Simulation summary

When Pd₂MgLaSi₂ in P3̄m1, #164 is calculated with r²SCAN, the B0 is 108 GPa.

When Ti₄MgN₂S in P6̄m2, #187 is calculated with r²SCAN, the B0 is 135 GPa.